Computed values

TlGaGeSiO6 (space group I41/a) by r2SCAN -> net magnetization 0.0 μB/atom
KCoO2 (space group P21/c) by r2SCAN+U+rVV10 -> net magnetization 0.0 μB/atom
TlBa2PbO6 (space group Pmna) by r2SCAN+rVV10 -> net magnetization 0.0 μB/atom
trigonal Al1 Cu2 O4 Rh1 (space group P-3m1) by r2SCAN+U -> net magnetization 0.0 μB/atom